Calculated properties

Within r2SCAN meta-GGA, interstitial In near the a-HfO<sub>2</sub>/a-InGaZn<sub>4</sub>O<sub>7</sub> interface (6.8 Å into the amorphous InGaZn4O7 from interface 1, bonded to 5 O at charge +3) (remark: one site in one model; shallow levels aren't counted; includes a wider rearrangement of the stack; the defect moves or rebonds away from this site) is found to have a stable charge across the gap of amorphous InGaZn4O7 of 3 e.
Within r²SCAN ΔSCF on r²SCAN+rVV10 geometries, a C atom (in C5HF6O2; bonded to O and 2 C) of reacted hexafluoroacetylacetone (enol) (split into C5HF6O2 (on Ga and N) and H (on N)) on bare GaN(10-10) (coverage 1.01 per nm²) (remark: not checked against measurements; other products may be lower) is found to have a core-level C 1s binding-energy shift (relative to C bonded to O and 2 C in gaseous Hhfac, 1.31, 1.36 and 1.52 Å from its heavy neighbours) of -2.56 eV, an initial-state part of the C 1s shift (relative to C bonded to O and 2 C in gaseous Hhfac, 1.31, 1.36 and 1.52 Å from its heavy neighbours) of -1.20 eV and a final-state (screening) part of the C 1s shift (relative to C bonded to O and 2 C in gaseous Hhfac, 1.31, 1.36 and 1.52 Å from its heavy neighbours) of -1.36 eV.
Mg on Al's site next to a vacancy of Al in α-Al2O3 (R-3c) (in its lowest form at each charge) was studied in r2SCAN meta-GGA (remark: the pair may not be bound; the supercell may bias an open shell's anisotropy; not checked against measurements), where its lowest principal value of the elastic dipole (positive if it expands the crystal) (charge -3, Fermi level at the valence band top) equals 5.8 eV, its middle principal value of the elastic dipole (positive if it expands the crystal) (charge -3, Fermi level at the valence band top) equals 21.6 eV and its highest principal value of the elastic dipole (positive if it expands the crystal) (charge -3, Fermi level at the valence band top) equals 25.5 eV.
Within r²SCAN+rVV10, a surface Ru atom (bonded to O and 9 Ru, and to Cl of the adsorbate; 1.1 Å below the adsorbate-free surface's top heavy atom; one of 4 alike) beside reacted SiMeCl3 (split into CH3ClSi (on O and Ru) and 2 × Cl (on Ru)) on Ru(0001), with a quarter layer of O in hcp hollows (2×2) (coverage 0.99 per nm²) (remark: other products may be lower) is found to have a bond length Ru-O of 2.03 Å, a shortest bond length Ru-Ru of 2.58 Å, a longest bond length Ru-Ru of 2.82 Å and a bond length Ru-Cl (to the adsorbate) of 2.48 Å.
Within r2SCAN meta-GGA, N on O's site in Si2N2O (Cmc21) (charge +1, Cs symmetry, atom: the defect's N, with 2 Si as neighbours) is found to have an on-site force constant (stiffest axis, with all other atoms held) of 43.9 eV/Å², an on-site force constant (middle axis, with all other atoms held) of 6.03 eV/Å² and an on-site force constant (softest axis, with all other atoms held) of 4.73 eV/Å².
Within PBEsol on HSE06 geometries, Si<sub>Y</sub>-V<sub>Y</sub> in cubic Y<sub>2</sub>O<sub>3</sub> (Ia-3, No. 206) (charge -1, spin 1/2, on the Y site with 6 O at a mean 2.28 Å and the Y site with 6 O at a mean 2.28 Å, about C1 symmetry, nucleus: O with 2 Y at 2.19 to 2.21 Å, with the most spin) (remark: this charge is never the stable one) is found to have an isotropic ¹⁷O hyperfine coupling a of -22.5 MHz, an axial ¹⁷O hyperfine coupling b (A∥ = a + 2b) of -106 MHz, a quadrupole coupling eQVzz/h of ¹⁷O of -12.9 MHz and a net spin on the atom (in its Voronoi cell) of 0.745 electrons.
Within RPBE+D4, diffusive transport of carbon in the bulk of copper (remark: the same calculation in r2SCAN missed its lab check) is found to have an energy of the substitutional C above the most stable state of C there of 1.38 eV and an energy of the interstitial C above the most stable state of C there of 0.00 eV.
Within r2SCAN meta-GGA, a Ga atom (bonded to 5 O; 2.43 Å from the defect) at interstitial H (charge -1; as a hydroxyl; nearest metals Ga at 2.3 Å, Ga at 2.4 Å, In at 2.7 Å, In at 2.8 Å and In at 3.0 Å) in amorphous In-Ga-Zn-O (In:Ga:Zn = 2:3:1) (remark: such values missed their lab check; a learned potential made the glass; metals trap two of the electrons, and in HSE06 such forms are almost never as stable as charge +1; includes a lasting rearrangement of the glass) is found to have a quadrupole coupling C_Q of ⁷¹Ga of -17.4 MHz and a field-gradient asymmetry η of 0.35.
gaseous MgH(iPr) (name: hydrido(isopropyl)magnesium) was studied in binary-encounter-Bethe (BEB) theory on G0W0 levels//ωB97X-D3(BJ) (remark: not checked against measurements), where its total electron-impact ionization cross section at 70 eV equals 13.1 Å², its total electron-impact ionization cross section at 100 eV equals 12.3 Å², its total electron-impact ionization cross section at 200 eV equals 9.27 Å², its total electron-impact ionization cross section at 500 eV equals 5.24 Å² and its total electron-impact ionization cross section at 1000 eV equals 3.13 Å².
the reaction Ir(EtCp)(chd)* → Ir(cyclo[C(CHCH3)CHCHCHCH])(chd)* + H* on Ir(111) precovered with 5.6 NH per nm² (1.61 nm² cell, chd: 1,3-cyclohexadiene) was studied in RPBE//rev-vdW-DF2 (remark: the barrier may be too high, as the path starts above the reactants' lowest state; counts from the reactant's rearranged layer; the top may be too high, as its layer is in a higher form than the reactant's; the search may have missed a lower arrangement of the layer), where its energy of the transition state relative to the gas-phase reactant equals 2.15 eV.
Within r2SCAN meta-GGA, PtAl<sub>2</sub> (Fm-3m, No. 225) (fluorite-type structure, under a constant hydrostatic tension of 2 GPa, in tension along [100], other stresses relaxed, stress and strain counted from the hydrostatic state) (remark: past the first instability in r2SCAN) is found to have a transverse strain (along [010], at 55% tensile strain) of -11.9 %, a transverse strain (along [010], at 57.5% tensile strain) of -12.1 % and a transverse strain (along [010], at 60% tensile strain) of -12.3 %.
Within r²SCAN+rVV10, the removal of one surface atom as NbS(g) on initially bare Nb(110), after adsorbing 19.6 S per nm² (0.92 nm² cell) (remark: not checked against measurements; a rebuilt layer, which a real surface needn't reach; an upper bound) is found to have a removal energy (at the easiest site found, with any ligands taken from the surface) of 4.25 eV.